- aqueous-phase scission of the aluminum–oxygen bond in Al(OH)₂(H₂O)-OAl(OH)₂(H₂O) (a molecular model for Al₂O₃) by H₃PO₄, 3 further explicit waters, etchant at 1 mol/L, a path on which the metal first binds the new group: ωB97M-V/SMD//B3LYP-D4 (remark: this method missed its lab check; includes the metal's uptake of water; the metal may hold too few waters; forms with a further bridge, which can be much lower, were left out) G(reactant complex) − G(separated reactants) at 25 °C -46.8 kJ/mol, Gibbs free energy change at 25 °C from the separated reactants to transition state 1 (Al-O bond-forming step) -28.4 kJ/mol, G(intermediate) − G(separated reactants) at 25 °C (bond intact, new non-aqua ligand on the metal) -68.5 kJ/mol, Gibbs free energy of TS2 (Al–O bond cleavage) relative to the separated reactants at 25 °C -15.9 kJ/mol, ΔG of the product complex vs. separated reactants (25 °C) -60.1 kJ/mol
- aqueous cleavage of the Si-O bond of Si(OSiH3)2(SiH3)-OSiH3 (a cluster model of silicon's native oxide) by H3PO4, 3 further explicit waters, etchant at 1 mol/L, associative path: PBE0-D3(BJ)/SMD//B3LYP-D4 (remark: this method missed its lab check) G(reactant complex) − G(separated reactants) at 25 °C 28.9 kJ/mol, Gibbs free energy change at 25 °C from the separated reactants to transition state 1 (Si-O bond-forming step) 75.3 kJ/mol, relative Gibbs energy of the intermediate adduct (25 °C, separated reactants taken as zero) 71.7 kJ/mol, ΔG of the product complex vs. separated reactants (25 °C) 30.0 kJ/mol
- splitting of the silicon–hydrogen bond of Si(OSiH₃)₂(SiH₃)–H (a cluster mimicking the native oxide film on silicon) by NH₂O⁻ in water, 3 further explicit waters, etchant at 1 mol/L, associative path: r2SCAN-D4/SMD//B3LYP-D4 (remark: this method missed its lab check) G(reactant complex) − G(separated reactants) at 25 °C 27.9 kJ/mol, relative Gibbs energy of the intermediate adduct (25 °C, separated reactants taken as zero) -17.4 kJ/mol, ΔG(TS2, Si–H cleavage + H transfer) vs. separated reactants at 25 °C 23.2 kJ/mol, ΔG of the product complex vs. separated reactants (25 °C) -98.5 kJ/mol
- aqueous-phase scission of the gallium–antimony bond in GaCl₂(H₂O)-SbH₂ (a molecular model for GaSb) by H₃PO₄, 3 further explicit waters, etchant at 1 mol/L, a path on which the metal first binds the new group: PBE0-D3(BJ)/SMD//B3LYP-D4 (remark: this method missed its lab check; includes the metal's uptake of water; the metal may hold too few waters) G(reactant complex) − G(separated reactants) at 25 °C -0.3 kJ/mol, Gibbs energy of the first transition state relative to the separated reactants (Ga-O forms, Ga-O breaks and 2 H transfers, 25 °C) 27.4 kJ/mol, G_rel of the 1st intermediate (intact bond, new metal-bound group other than H2O, T = 25 °C, referenced to separated reactants) -25.8 kJ/mol, free energy of the second transition state (2 hydrogen transfers) with respect to the isolated reactants at 25 °C 57.1 kJ/mol, G(INT2) − G(separated reactants) at 25 °C (bond intact, new non-aqua ligand on the metal) 25.4 kJ/mol, Gibbs energy of the third transition state relative to the separated reactants (Ga-O forms and Ga-Sb breaks, 25 °C) 52.2 kJ/mol
- H₂PO₄⁻-induced splitting of the Si–N bond of the water-solvated silicon nitride cluster Si(NH₂)(OH)₂-N(SiH₃)₂, 3 further explicit waters, etchant at 1 mol/L, associative path: ωB97M-V/SMD//B3LYP-D4 (remark: this method missed its lab check) G(reactant complex) − G(separated reactants) at 25 °C 11.0 kJ/mol, Gibbs free energy change at 25 °C from the separated reactants to transition state 1 (Si-O bond-forming step) 26.8 kJ/mol, relative free energy ΔG of the adduct IM1 at 25 °C (separated reactants taken as zero) -16.0 kJ/mol, relative free energy of the second transition structure (H transfer) at 25 °C, with the sum of the isolated reactants set to zero 19.9 kJ/mol, relative Gibbs energy of the adduct INT2 (25 °C, separated reactants as zero) 18.4 kJ/mol, relative Gibbs energy of TS3 (Si-N scission, 25 °C, separated reactants = 0) 23.7 kJ/mol
- Ti-N bond rupture in Ti(NH₂)₃-NHTi(NH₂)₃ (model cluster of a nitrogen-rich titanium nitride) by H₃PO₄ in aqueous solution, 3 further explicit waters, etchant at 1 mol/L, a path on which the metal first binds the new group: PBE0-D3(BJ)/SMD//B3LYP-D4 (remark: this method missed its lab check; includes the metal's uptake of water; the metal may hold too few waters; forms with a further bridge, which can be much lower, were left out) G(reactant complex) − G(separated reactants) at 25 °C -436.4 kJ/mol, Gibbs free energy change at 25 °C from the separated reactants to transition state 1 (Ti-O bond-forming step) -433.7 kJ/mol, G(intermediate) − G(separated reactants) at 25 °C (bond intact, new non-aqua ligand on the metal) -496.8 kJ/mol, relative Gibbs free energy of transition state 2 vs. separated reactants, Ti–O bond forming and Ti–N bond breaking, at 25 °C -447.6 kJ/mol
- aqueous-phase scission of the silicon–oxygen bond in Si(OSiH₃)F₂-OSiH₃ (a molecular model for SiO₂) by H₃PO₄, 4 further explicit waters, etchant at 1 mol/L, associative path: LC-ωPBE-D3(BJ)/SMD//B3LYP-D4 (remark: this method missed its lab check) G(reactant complex) − G(separated reactants) at 25 °C 29.0 kJ/mol, Gibbs free energy change at 25 °C from the separated reactants to transition state 1 (Si-O bond-forming step) 48.3 kJ/mol, relative free energy ΔG of the adduct IM1 at 25 °C (separated reactants taken as zero) 28.7 kJ/mol, relative Gibbs energy of the adduct INT2 (25 °C, separated reactants as zero) 42.7 kJ/mol, relative Gibbs energy of TS3 (Si-O scission, 25 °C, separated reactants = 0) 55.5 kJ/mol, ΔG of the product complex vs. separated reactants (25 °C) 45.0 kJ/mol
- aqueous cleavage of the B-O bond of B(OH)2-OPO(OH)2 (a cluster model of borophosphosilicate glass) by water (helped by H3PO4), 3 further explicit waters, etchant at 1 mol/L, associative path: ωB97M-V/SMD//B3LYP-D4 (remark: this method missed its lab check) G(reactant complex) − G(separated reactants) at 25 °C -9.6 kJ/mol
- aqueous cleavage of the Si-As bond of SiH2(OH)-AsH2 (a cluster model of arsenic-doped silicon) by HF2⁻ with NH4⁺, 3 further explicit waters, etchant at 1 mol/L, its parts already together, associative path: ωB97M-V/SMD//B3LYP-D4 (remark: this method missed its lab check) G(reactant complex) − G(separated reactants) at 25 °C 27.4 kJ/mol, Gibbs free energy difference ΔG at 25 °C of transition state 1 (Si-F formation accompanied by H transfer) with respect to the sum of the isolated reactants 51.5 kJ/mol, relative Gibbs energy of the intermediate adduct (25 °C, separated reactants taken as zero) 39.3 kJ/mol, ΔG of the product complex vs. separated reactants (25 °C) -77.6 kJ/mol
- aqueous cleavage of the Ge-Ge bond of Ge(OH)2-Ge on an edge of a ten-atom cage cut from germanium and capped with H, as on a (100) face (a cluster model of germanium) by OH⁻, 3 further explicit waters, etchant at 1 mol/L, associative path: LC-ωPBE-D3(BJ)/SMD//B3LYP-D4 (remark: this method missed its lab check) G(reactant complex) − G(separated reactants) at 25 °C 6.8 kJ/mol, Gibbs free energy change at 25 °C from the separated reactants to transition state 1 (Ge-O bond-forming step) 43.7 kJ/mol, relative free energy ΔG of the adduct IM1 at 25 °C (separated reactants taken as zero) 39.1 kJ/mol, relative Gibbs energy of TS2 (Ge-Ge cleavage, 25 °C, separated reactants = 0) 80.0 kJ/mol, Gibbs free energy of the second intermediate (bond cleaved, new group on the central atom) relative to the separated reactants at 25 °C 55.3 kJ/mol, TS3 free energy referenced to the free reactants (H transfer, 25 °C) 89.0 kJ/mol
- F⁻-induced Si-Ge bond rupture with NH₄⁺ present in the SiH₂(GeH₃)-GeH₃ cluster model of SiGe in aqueous media, 3 further explicit waters, etchant at 1 mol/L, its parts already together, associative path: LC-ωPBE-D3(BJ)/SMD//B3LYP-D4 (remark: this method missed its lab check) G(reactant complex) − G(separated reactants) at 25 °C 24.7 kJ/mol, Gibbs free energy change at 25 °C from the separated reactants to transition state 1 (Si-F bond-forming step) 72.9 kJ/mol, relative free energy ΔG of the adduct IM1 at 25 °C (separated reactants taken as zero) 60.7 kJ/mol, Gibbs free energy of the second intermediate (bond cleaved, new group on the central atom) relative to the separated reactants at 25 °C 95.1 kJ/mol, INT3 free energy at 25 °C referenced to infinitely separated reactants (after bond scission, with a new group on the reaction center) 96.0 kJ/mol, Gibbs free energy of the fourth transition state (H transfer) relative to the separated reactants at 25 °C 101.7 kJ/mol
- H₂PO₄⁻ attack on Si(OH)₂F-OH in aqueous solution with Si–O bond cleavage, 3 further explicit waters, etchant at 1 mol/L, associative path: r2SCAN-D4/SMD//B3LYP-D4 (remark: this method missed its lab check) G(reactant complex) − G(separated reactants) at 25 °C -11.6 kJ/mol, Gibbs free energy change at 25 °C from the separated reactants to transition state 1 (Si-O bond-forming step) 15.6 kJ/mol, relative Gibbs energy of the intermediate adduct (25 °C, separated reactants taken as zero) 4.1 kJ/mol, ΔG‡ of the second TS (Si–O scission with H transfer, 25 °C) measured from the separated reactants 20.9 kJ/mol, ΔG of the product complex vs. separated reactants (25 °C) -9.0 kJ/mol
- Sn-O bond breaking by HF₂⁻(aq) in SnO₂ modeled as a Sn(OH)₂F-OSn(OH)₃ cluster, 3 further explicit waters, etchant at 1 mol/L, a path on which the metal first binds the new group: r2SCAN-D4/SMD//B3LYP-D4 (remark: this method missed its lab check; includes the metal's uptake of water; the metal may hold too few waters; forms with a further bridge, which can be much lower, were left out) G(reactant complex) − G(separated reactants) at 25 °C -114.6 kJ/mol, Gibbs free energy difference ΔG at 25 °C of transition state 1 (Sn-F formation accompanied by H transfer) with respect to the sum of the isolated reactants -99.6 kJ/mol, G_rel of the 1st intermediate (intact bond, new metal-bound group other than H2O, T = 25 °C, referenced to separated reactants) -150.3 kJ/mol, Gibbs free energy of TS2 (Sn–F bond formation with H transfer) relative to the separated reactants at 25 °C -103.8 kJ/mol, G(INT2) − G(separated reactants) at 25 °C (bond intact, new non-aqua ligand on the metal) -185.6 kJ/mol, Gibbs energy of the third transition state relative to the separated reactants (Sn-O forms and Sn-O breaks, 25 °C) -105.7 kJ/mol
- the aqueous cleavage of the Si-C bond of Si(OH)2F-CH3 (a cluster model of a low-k organosilicate) by two HF, 3 further explicit waters, etchant at 1 mol/L, its parts already together, associative path: ωB97M-V/SMD//B3LYP-D4 (remark: this method missed its lab check) G(reactant complex) − G(separated reactants) at 25 °C 20.2 kJ/mol, Gibbs free energy change at 25 °C from the separated reactants to transition state 1 (Si-F bond-forming step) 55.3 kJ/mol, relative free energy ΔG of the adduct IM1 at 25 °C (separated reactants taken as zero) 41.0 kJ/mol, Gibbs free energy change from the free reactants to the second transition state (formation of the Si–F bond and 2 hydrogen transfers) at 25 °C 92.4 kJ/mol, relative Gibbs energy of the adduct INT2 (25 °C, separated reactants as zero) 24.3 kJ/mol, relative Gibbs free energy G_rel of TS3 versus separated reactants, Si-C bond breaking and H transfer, 25 °C 138.2 kJ/mol
- Ge–O bond cleavage in Ge(OGeH₃)₂(OH)-OGeH₃ (a cluster model of GeO₂) by H₂O₂ in aqueous solution with the reagent's O–O bond left intact, 3 further explicit waters, etchant at 1 mol/L, associative path: PBE0-D3(BJ)/SMD//B3LYP-D4 (remark: this method missed its lab check) G(reactant complex) − G(separated reactants) at 25 °C 13.9 kJ/mol, relative free energy ΔG of the adduct IM1 at 25 °C (separated reactants taken as zero) 63.6 kJ/mol, relative Gibbs energy of the adduct INT2 (25 °C, separated reactants as zero) 44.9 kJ/mol, relative Gibbs energy of TS3 (Ge-O scission, 25 °C, separated reactants = 0) 51.4 kJ/mol, ΔG of the product complex vs. separated reactants (25 °C) 33.9 kJ/mol
- Si–Ge bond cleavage in Si(GeH₃)(OH)F-GeH₃ (a cluster model of SiGe) by F⁻ in aqueous solution, 3 further explicit waters, etchant at 1 mol/L, associative path: ωB97M-V/SMD//B3LYP-D4 (remark: this method missed its lab check) G(reactant complex) − G(separated reactants) at 25 °C 18.2 kJ/mol, relative free energy ΔG of the adduct IM1 at 25 °C (separated reactants taken as zero) 1.0 kJ/mol, Gibbs free energy of TS2 (Si–Ge bond cleavage) relative to the separated reactants at 25 °C 25.3 kJ/mol, Gibbs free energy of the second intermediate (bond cleaved, new group on the central atom) relative to the separated reactants at 25 °C 10.1 kJ/mol, TS3 free energy referenced to the free reactants (H transfer, 25 °C) 14.9 kJ/mol, ΔG of the product complex vs. separated reactants (25 °C) -95.7 kJ/mol
- aqueous oxidation of the Si-Sb bond of SiF3-SbH2 (a cluster model of antimony-doped silicon) by peracetic acid, 3 further explicit waters, etchant at 1 mol/L, multistep oxidation: PBE0-D3(BJ)/SMD//B3LYP-D4 (remark: this method missed its lab check) G(reactant complex) − G(separated reactants) at 25 °C 31.0 kJ/mol, Gibbs free energy difference ΔG at 25 °C of transition state 1 (Si-O formation accompanied by H transfer) with respect to the sum of the isolated reactants 42.1 kJ/mol, relative Gibbs energy of the intermediate adduct (25 °C, separated reactants taken as zero) 27.1 kJ/mol, Gibbs energy of the second transition state relative to the separated reactants (Si-O forms, Sb-O forms, Si-Sb breaks, O-O breaks and H transfer, 25 °C) 34.8 kJ/mol, ΔG of the product complex vs. separated reactants (25 °C) -394.1 kJ/mol
- OH⁻-induced splitting of the Si–N bond of the water-solvated silicon nitride cluster Si(NH₂)₂(OH)-NHSiH₃, 6 further explicit waters, etchant at 1 mol/L, associative path: PBE0-D3(BJ)/SMD//B3LYP-D4 (remark: this method missed its lab check) G(reactant complex) − G(separated reactants) at 25 °C -8.5 kJ/mol, Gibbs free energy difference ΔG at 25 °C of transition state 1 (Si-O formation accompanied by H transfer) with respect to the sum of the isolated reactants 52.8 kJ/mol, relative free energy ΔG of the adduct IM1 at 25 °C (separated reactants taken as zero) 15.2 kJ/mol, relative free energy of the second transition structure (H transfer) at 25 °C, with the sum of the isolated reactants set to zero 31.7 kJ/mol, relative Gibbs energy of the adduct INT2 (25 °C, separated reactants as zero) -0.4 kJ/mol, ΔG(INT3, adduct) vs. separated reactants at 25 °C -6.6 kJ/mol
- Si–Ge bond cleavage in Si(GeH₃)(OH)₂-GeH₃ (a cluster model of SiGe) by F⁻ in aqueous solution, no further explicit waters, etchant at 1 mol/L, associative path: LC-ωPBE-D3(BJ)/SMD//B3LYP-D4 (remark: this method missed its lab check; with so few waters the separated reactants lie too high, so the etchant seems too reactive) G(reactant complex) − G(separated reactants) at 25 °C -35.7 kJ/mol, Gibbs free energy change at 25 °C from the separated reactants to transition state 1 (Si-F bond-forming step) -11.1 kJ/mol, relative free energy ΔG of the adduct IM1 at 25 °C (separated reactants taken as zero) -42.0 kJ/mol, Gibbs free energy of the second intermediate (bond cleaved, new group on the central atom) relative to the separated reactants at 25 °C -47.1 kJ/mol, TS3 free energy referenced to the free reactants (H transfer, 25 °C) -36.7 kJ/mol, ΔG of the product complex vs. separated reactants (25 °C) -111.3 kJ/mol
- the aqueous cleavage of the Si-Si bond of SiH(OSiH3)2-SiH3 (a cluster model of silicon's native oxide) by OH⁻ with N(CH3)4⁺, 3 further explicit waters, etchant at 1 mol/L, its parts already together, associative path: PBE0-D3(BJ)/SMD//B3LYP-D4 (remark: this method missed its lab check) G(reactant complex) − G(separated reactants) at 25 °C 28.6 kJ/mol, Gibbs free energy difference ΔG at 25 °C of transition state 1 (Si-O formation accompanied by H transfer) with respect to the sum of the isolated reactants 32.0 kJ/mol, relative free energy ΔG of the adduct IM1 at 25 °C (separated reactants taken as zero) -5.1 kJ/mol, relative Gibbs energy of TS2 (Si-Si cleavage, 25 °C, separated reactants = 0) 9.3 kJ/mol, Gibbs free energy of the second intermediate (bond cleaved, new group on the central atom) relative to the separated reactants at 25 °C -18.1 kJ/mol, TS3 free energy referenced to the free reactants (H transfer, 25 °C) -19.8 kJ/mol
- the aqueous cleavage of the Ge-O bond of GeH(SiH3)2-OH (a cluster model of SiGe) by HF, 3 further explicit waters, etchant at 1 mol/L, associative path: ωB97M-V/C-PCM//B3LYP-D4 (remark: this method missed its lab check) G(reactant complex) − G(separated reactants) at 25 °C 18.0 kJ/mol, ΔG_TS1 vs. isolated reactants (Ge–F bond making plus 4 H transfers, T = 25 °C) 68.1 kJ/mol, relative Gibbs energy of the intermediate adduct (25 °C, separated reactants taken as zero) -0.5 kJ/mol, ΔG of the product complex vs. separated reactants (25 °C) 3.4 kJ/mol
- the aqueous cleavage of the Si-N bond of Si(NHSiH3)(NH2)2-NHSiH3 (a cluster model of silicon nitride) by water (helped by NH3), 3 further explicit waters, etchant at 1 mol/L, associative path: ωB97M-V/C-PCM//B3LYP-D4 (remark: this method missed its lab check) G(reactant complex) − G(separated reactants) at 25 °C 31.0 kJ/mol, Gibbs free energy difference ΔG at 25 °C of transition state 1 (Si-O formation accompanied by H transfer) with respect to the sum of the isolated reactants 80.6 kJ/mol, relative free energy ΔG of the adduct IM1 at 25 °C (separated reactants taken as zero) 77.1 kJ/mol, relative Gibbs energy of the adduct INT2 (25 °C, separated reactants as zero) 9.6 kJ/mol, G(TS3, 2 H transfers) − ΣG(isolated reactants) at 25 °C 65.9 kJ/mol, ΔG(INT3, adduct) vs. separated reactants at 25 °C 49.1 kJ/mol
- Si(OH)F₂-OSi(OH)₃ + OH⁻ + N(CH₃)₄⁺ reaction (aqueous, Si-O cleavage, SiO₂ cluster model), 3 further explicit waters, etchant at 1 mol/L, its parts already together, associative path: PBE0-D3(BJ)/SMD//B3LYP-D4 (remark: this method missed its lab check) G(reactant complex) − G(separated reactants) at 25 °C -63.4 kJ/mol, relative free energy ΔG of the adduct IM1 at 25 °C (separated reactants taken as zero) -16.5 kJ/mol, free energy of the second transition state (2 hydrogen transfers) with respect to the isolated reactants at 25 °C -21.2 kJ/mol, relative Gibbs energy of the adduct INT2 (25 °C, separated reactants as zero) -79.1 kJ/mol, relative Gibbs energy of TS3 (Si-O scission, 25 °C, separated reactants = 0) -12.2 kJ/mol, ΔG of the product complex vs. separated reactants (25 °C) -46.1 kJ/mol
- aqueous cleavage of the Ti-N bond of Ti(OOH)(OH)2-NHTi(OH)3 (a cluster model of titanium nitride in peroxide) by HCl, 3 further explicit waters, etchant at 1 mol/L, its parts already together, a path on which the metal first binds the new group: PBE0-D3(BJ)/SMD//B3LYP-D4 (remark: this method missed its lab check; includes the metal's uptake of water; the metal may hold too few waters; forms with a further bridge, which can be much lower, were left out) G(reactant complex) − G(separated reactants) at 25 °C -43.8 kJ/mol, Gibbs free energy change at 25 °C from the separated reactants to transition state 1 (Ti-Cl bond-forming step) -10.9 kJ/mol, G(intermediate) − G(separated reactants) at 25 °C (bond intact, new non-aqua ligand on the metal) -11.9 kJ/mol, ΔG of the product complex vs. separated reactants (25 °C) -104.4 kJ/mol
- hydrolysis of the Si–N bond in the silicon nitride cluster model SiF₃-N(SiH₃)₂ by water in aqueous solution, no further explicit waters, etchant at 1 mol/L, associative path: LC-ωPBE-D3(BJ)/SMD//B3LYP-D4 (remark: this method missed its lab check) G(reactant complex) − G(separated reactants) at 25 °C 21.8 kJ/mol, Gibbs free energy change at 25 °C from the separated reactants to transition state 1 (Si-O bond-forming step) 28.2 kJ/mol, relative free energy ΔG of the adduct IM1 at 25 °C (separated reactants taken as zero) 26.0 kJ/mol, relative free energy of the second transition structure (H transfer) at 25 °C, with the sum of the isolated reactants set to zero 110.9 kJ/mol, relative Gibbs energy of the adduct INT2 (25 °C, separated reactants as zero) 0.8 kJ/mol, relative Gibbs energy of TS3 (Si-N scission, 25 °C, separated reactants = 0) 12.6 kJ/mol
- the aqueous cleavage of the Si-N bond of Si(CH2SiH3)(OH)2-NHSiH3 (a cluster model of SiCN) by two HF, 3 further explicit waters, etchant at 1 mol/L, its parts already together, associative path: ωB97M-V/C-PCM//B3LYP-D4 (remark: this method missed its lab check) G(reactant complex) − G(separated reactants) at 25 °C 21.6 kJ/mol, Gibbs free energy change at 25 °C from the separated reactants to transition state 1 (Si-F bond-forming step) 44.6 kJ/mol, relative Gibbs energy of the intermediate adduct (25 °C, separated reactants taken as zero) 2.8 kJ/mol, Gibbs free energy of TS2 (Si–N bond cleavage) relative to the separated reactants at 25 °C 2.9 kJ/mol, ΔG of the product complex vs. separated reactants (25 °C) -44.5 kJ/mol
- H₃PO₄-promoted aqueous-phase hydrolysis of the Si-Ge linkage in the Si(GeH₃)₂(OH)-GeH₃ cluster representing SiGe, 3 further explicit waters, etchant at 1 mol/L, direct path with no adduct: PBE0-D3(BJ)/SMD//B3LYP-D4 (remark: this method missed its lab check) G(reactant complex) − G(separated reactants) at 25 °C 1.9 kJ/mol, free energy of TS1 with respect to the isolated reactants at 25 °C (Si–O bond forming, Si–Ge bond breaking, hydrogen transfer) 96.4 kJ/mol, free energy at 25 °C of the bond-cleaved intermediate with a new group on the centre, relative to the isolated reactants 79.3 kJ/mol, free energy of the second transition state (2 hydrogen transfers) with respect to the isolated reactants at 25 °C 75.6 kJ/mol, ΔG of the product complex vs. separated reactants (25 °C) -38.4 kJ/mol
- aqueous cleavage of the Si-O bond of Si(OSiH₃)₃-OH (a cluster model of SiO₂) by water (helped by acetic acid), 3 further explicit waters, etchant at 1 mol/L, associative path: ωB97M-V/SMD//B3LYP-D4 (remark: this method missed its lab check) G(reactant complex) − G(separated reactants) at 25 °C 11.2 kJ/mol, Gibbs free energy change at 25 °C from the separated reactants to transition state 1 (Si-O bond-forming step) 53.0 kJ/mol, relative Gibbs energy of the intermediate adduct (25 °C, separated reactants taken as zero) 51.1 kJ/mol, free energy of the second transition state (Si–O bond breaking and 2 hydrogen transfers) with respect to the isolated reactants at 25 °C 73.0 kJ/mol, ΔG of the product complex vs. separated reactants (25 °C) 18.0 kJ/mol
- aqueous-phase scission of the cadmium–tellurium bond in Cd(OH)(H₂O)₂-TeH (a molecular model for CdTe) by HF, 3 further explicit waters, etchant at 1 mol/L, a path on which the metal first binds the new group: PBE0-D3(BJ)/SMD//B3LYP-D4 (remark: this method missed its lab check; a structure keeps a stray imaginary mode; includes the metal's uptake of water; the metal may hold too few waters) G(reactant complex) − G(separated reactants) at 25 °C -39.8 kJ/mol, Gibbs free energy change at 25 °C from the separated reactants to transition state 1 (Cd-F bond-forming step) -19.6 kJ/mol, G(intermediate) − G(separated reactants) at 25 °C (bond intact, new non-aqua ligand on the metal) -40.0 kJ/mol, relative Gibbs free energy of transition state 2 vs. separated reactants, Cd–O bond forming and Cd–Te bond breaking, at 25 °C 35.6 kJ/mol, ΔG of the product complex vs. separated reactants (25 °C) 19.9 kJ/mol
- aqueous reaction of water with the SiO₂ model cluster Si(OH)₂F-OSi(OH)₃ that breaks the Si–O bond, 1 further explicit water, in pure water, associative path: PBE0-D3(BJ)/SMD//B3LYP-D4 (remark: this method missed its lab check) G(reactant complex) − G(separated reactants) at 25 °C -1.9 kJ/mol, Gibbs free energy change at 25 °C from the separated reactants to transition state 1 (Si-O bond-forming step) 42.9 kJ/mol, relative free energy ΔG of the adduct IM1 at 25 °C (separated reactants taken as zero) 36.1 kJ/mol, free energy of the second transition state (2 hydrogen transfers) with respect to the isolated reactants at 25 °C 74.1 kJ/mol, relative Gibbs energy of the adduct INT2 (25 °C, separated reactants as zero) 54.7 kJ/mol, ΔG of the product complex vs. separated reactants (25 °C) 20.7 kJ/mol
- HF₂⁻-induced splitting of the Si–N bond of the water-solvated silicon nitride cluster Si(NH₂)₂(OH)-NHSiH₃, 2 further explicit waters, etchant at 1 mol/L, associative path: LC-ωPBE-D3(BJ)/SMD//B3LYP-D4 (remark: this method missed its lab check) G(reactant complex) − G(separated reactants) at 25 °C 14.3 kJ/mol, Gibbs free energy change at 25 °C from the separated reactants to transition state 1 (Si-F bond-forming step) 45.7 kJ/mol, relative free energy ΔG of the adduct IM1 at 25 °C (separated reactants taken as zero) -26.0 kJ/mol, relative free energy of TS2 at 25 °C (Si-F bond formation, separated reactants taken as zero) 41.8 kJ/mol, relative Gibbs energy of the adduct INT2 (25 °C, separated reactants as zero) 17.8 kJ/mol, TS3 free energy referenced to the free reactants (H transfer, 25 °C) 35.0 kJ/mol
- the aqueous cleavage of the Si-Ge bond of SiH2(GeH3)-GeH3 (a cluster model of SiGe) by OH⁻, 4 further explicit waters, etchant at 1 mol/L, associative path: ωB97M-V/C-PCM//B3LYP-D4 (remark: this method missed its lab check) G(reactant complex) − G(separated reactants) at 25 °C 40.0 kJ/mol, Gibbs free energy change at 25 °C from the separated reactants to transition state 1 (Si-O bond-forming step) 46.8 kJ/mol, relative free energy ΔG of the adduct IM1 at 25 °C (separated reactants taken as zero) 20.7 kJ/mol, Gibbs free energy of the second intermediate (bond cleaved, new group on the central atom) relative to the separated reactants at 25 °C 12.0 kJ/mol, TS3 free energy referenced to the free reactants (H transfer, 25 °C) 17.8 kJ/mol, ΔG of the product complex vs. separated reactants (25 °C) -58.2 kJ/mol